Simulation summary

Within HSE06, the Ge_Al–Ge_Al pair in α-alumina (R-3c) (lowest-energy configuration for each charge state) (remark: not checked against measurements) is found to have a lowest principal elastic dipole moment at charge 0 (positive sign: defect expands the lattice) of 16.2 eV, an intermediate eigenvalue of the elastic dipole tensor in charge state 0 (positive for lattice expansion) of 23.3 eV and a largest principal value of the elastic dipole tensor in charge state 0 (positive for lattice expansion) of 23.3 eV. Within PW6B95-D3(BJ)//ωB97X-D3(BJ), gaseous Mo(OOH)Br3 (remark: the singlet is spin-contaminated, so the true gap may be twice this) is found to have a spin-state splitting (singlet minus triplet) of 30.7 kJ/mol. The La_Hf defect in o-hafnium oxide (Pca21) (charge +2, spin 3/2, about C1 symmetry, nucleus: O with 2 Hf at 2.09 to 2.10 Å, 1 O at 2.26 Å and 1 La at 2.44 Å, 4.39 Å from the atom with the most spin) was studied in PBEsol on HSE06 geometries (remark: a lower, rearranged state exists; the ground state is unsure; the defect's images may have set the spin's place; the electron may be partly the host's own), where its isotropic hyperfine parameter a for ¹⁷O equals -11.6 MHz, its anisotropic ¹⁷O hyperfine coupling constant b (A∥ = a + 2b) equals -19.5 MHz, its ¹⁷O nuclear quadrupole coupling e²Qq/h equals -5.77 MHz and its spin-up minus spin-down electron count in the atom's Voronoi cell equals 0.386 electrons. regular Al-O bond near the a-Al2O3/a-Si3N4 interface (1.1 Å into the amorphous Al2O3 from interface 1, total charge 0, reaction: Al-O + H2 → Al-H + H-O) was studied in r²SCAN+rVV10 (remark: one path at one site in one model; not checked against measurements), where its formation energy of the initial state from the neutral site and gas-phase H2 equals 0.42 eV, its ΔE_TS vs. neutral site + H2(g) equals 1.96 eV and its energy of the reaction-path end point relative to the neutral site and H2 at infinite separation equals 1.51 eV. The band of the antisymmetric N-H stretch of NH2 bonded to Mo and N (one mode per cell) at the reacting site after the step N2H4 → NHNH2* + H* (N2H4 dissociates at a bond to H) on Mo(110), with half a layer of O in threefold hollows (2×1) (1.1 nm² cell) was studied in PBEsol (remark: not checked against measurements; the product may have lower forms), where its IR intensity per cell from the dynamic dipole normal to the surface equals 0.5 km/mol. the reaction SiH2I2* → SiH2I* + I* on Si-terminated PtSi(011) (axes b < a < c) precovered with 4.4 PF3 per nm² (supercell area of 1.58 nm²) was studied in r²SCAN+rVV10//rev-vdW-DF2 (remark: the same calculation in rev-vdW-DF2 missed its lab check on clean surfaces' barriers; the layer has a lower arrangement that the search missed; the surface itself rearranges; the layer rearranges into a higher form than its reference, and a lower one may exist; the search may have missed a lower arrangement of the layer), where its forward activation barrier from the adsorbed reactant equals 0.63 eV. Within r2SCAN, a free-standing (100) nanofilm (thickness 0.89 nm) of cubic tantalum carbide (Fm-3m) (4-monolayer film, J ∥ [001], 300 K) (remark: not checked against measurements) is found to have a ballistic electrical conductance per unit width with a rigid -0.2 eV shift of the Fermi level of 9.69 G₀/nm, a ballistic electrical conductance per unit width with a rigid -0.1 eV shift of the Fermi level of 9.96 G₀/nm, a ballistic electrical conductance per unit width with a rigid +0.1 eV shift of the Fermi level of 10.5 G₀/nm and a ballistic electrical conductance per unit width with a rigid +0.2 eV shift of the Fermi level of 10.8 G₀/nm. CH2NH2* → CH2NH* + H* on the Si-terminated Mo5Si3(110) surface was studied in optB88-vdW//rev-vdW-DF2 (remark: the same calculation in rev-vdW-DF2 missed its lab check), where its forward activation barrier from the adsorbed reactant equals 1.06 eV. Within B3LYP-D4/C-PCM, the fourth intermediate in the aqueous cleavage of the Si-N bond of Si(NH2)F2-N(SiH3)2 (a cluster model of silicon nitride) by HF with HCl (3 further explicit waters, etchant at 1 mol/L, its parts already together, associative path; at this point: adduct) is found to have a Si–N_LG distance (LG: leaving group) of 1.965 Å, a Si–O distance to the incoming group of 1.749 Å and an angle θ between the newly formed bond and the bond to the leaving group (LG) of 92 degrees. Within unimolecular rate theory on ωB97M(2)//PBE0-D3(BJ), gaseous BH2N(C(CH3)(NCH3))(CH3) (at 10 Pa with 100 Pa N2 as the bath gas) (remark: the same calculation in ωB97M-V missed its lab check on main-group rates; faster routes may be missing) is found to have a lg(k_upper / s⁻¹) at 100 °C, one-step unimolecular decomposition, sum over channels of -18.4, a lg(k_upper / s⁻¹) at 200 °C, one-step unimolecular decomposition, sum over channels of -10.6, a lg(k_upper / s⁻¹) at 300 °C, one-step unimolecular decomposition, sum over channels of -5.5 and a lg(k_upper / s⁻¹) at 400 °C, one-step unimolecular decomposition, sum over channels of -1.9. The Zr_Al–H_i pair in wurtzite aluminum nitride (P63mc) (charge +1, spin 1/2, about Cs symmetry, nucleus: Zr with 5 N at 2.04 to 2.90 Å and 1 H at 2.09 Å, part of the defect, 2.09 Å from the atom with the most spin) was studied in r²SCAN on HSE06 geometries (remark: this charge is never the stable one; the isotropic part is numerically unsure by about 3 MHz; the isotropic part lacks core polarization; in a test radical the isotropic part was over 25% off the all-electron value), where its a_iso(⁹¹Zr) equals 7.43 MHz. Within PBEsol, Cd-substituted wurtzite ZnS (41.7% cation-site substitution) (cell and ions relaxed to zero stress, one Zn28Cd20S48 SQS cell, single ferroelectric domain) (remark: not checked against measurements) is found to have a d33 piezoelectric coefficient of 4.3 pm/V, a d31 piezoelectric coefficient of -2.5 pm/V, a d15 piezoelectric coefficient of -6.5 pm/V and an effective d33,f of a film clamped by its substrate, along c of 2.39 pm/V. interstitial Ge near the interface of HfO2/SiO2 on Si0.75Ge0.25(001) strained to Si (7.0 Å into the Si0.75Ge0.25 from interface 4, the lower (001) face of Si0.75Ge0.25 against SiO2, bonded to 2 Ge + 4 Si at charge +2, bonded to 3 Si at charge -2) was studied in HSE06 (remark: one site in one model), where its net spin magnetic moment in charge state +2 equals 0.00 μB, its nearest-neighbor distance of the Ge atom, to Si, charge state +2 equals 2.492 Å and its q_IAO(Ge), charge state +2 equals 0.23 e. Within r2SCAN, the F_i defect in monoclinic zirconia (charge -1, C1 symmetry, atom: the defect's F, with 3 Zr and 6 O as neighbours) is found to have a maximum eigenvalue of the atom's 3×3 on-site Hessian block (all other atoms frozen) of 13.9 eV/Å², an intermediate principal value of the onsite force-constant tensor Φ_ii (all other atoms clamped) of 10.4 eV/Å² and a minimum principal value of the onsite force-constant tensor Φ_ii (all other atoms clamped) of 3.93 eV/Å². The band of the bend of OH bonded to Si (the lower in wavenumber of 2 such; one mode per cell) at the reacting site after the step O-SiMe3* + ZrCp(NMe2)3 → O-Zr(C5H5)(NMe2)2* + SiMe3(NMe2) (earlier: SiMe3(NMe2) binds at O-H and loses NMe2 as HNMe2) on α-cristobalite SiO2(101) with 4.9 single silanols per nm² (1.6 nm² cell) was studied in r²SCAN+rVV10 (remark: such values missed their lab check in r2SCAN+rVV10; the product may have lower forms), where its harmonic frequency equals 1035 cm⁻¹ and its harmonic freq. (deuterated, H → D) equals 788 cm⁻¹. the reaction Si(CH3)(OC(CH3)(CHC(CH3)(O)))* → SiOC(CH3)(CHC(CH3)(O))* + CH3* on Pt(111) was studied in optB88-vdW//rev-vdW-DF2 (remark: not checked against measurements), where its reaction energy with each species adsorbed separately equals 0.65 eV.